Computed values

GGA-PBEsol gives Cl migration by the interstitial mechanism in BN in F-43m (path: the lowest for long-range travel, charge +1) (remark: not checked against measurements) a lowest principal value of the saddle's elastic dipole less the ground state's orientation average (positive if it expands the crystal) of -21.6 eV, a middle principal value of the saddle's elastic dipole less the ground state's orientation average (positive if it expands the crystal) of -8.1 eV and a highest principal value of the saddle's elastic dipole less the ground state's orientation average (positive if it expands the crystal) of 20.8 eV.
LDA + Kubo-Greenwood on PBEsol geometries gives amorphous Ru65O35 (a-Ru65O35) (melt-quenched, static structure) (remark: the same calculation in r2SCAN missed its lab check on glasses; not fully relaxed; a learned potential made the glass) a residual resistivity of 160 μΩ cm.